Calculated properties

When the 180° domain wall on (100) in polar orthorhombic (Pca21) ZrO2 (with the tetragonal pattern kept and the polar layers shifted by half a cell, strained across the polar axis by 0% along a and -1.5% along b) is calculated with r2SCAN+rVV10 (remark: not checked against measurements; the cell's two walls differ), the wall energy is 435.3 mJ/m².